DFT results

Compound  Case  Theory  Remark  Specific resistance for spin-up electrons [fΩ m²]  Specific resistance for spin-down electrons [fΩ m²]
Mn at the Σ5 (310)[001] symmetric tilt grain boundary in fcc Cu  substituting for Cu, 1.24 solute atoms per nm²  r²SCAN + Landauer transport  this method missed its lab check on pure metals' clean boundaries; the functionals differ widely on the added resistance; what a magnetic solute adds depends strongly on the functional; may not be converged  0.295  0.360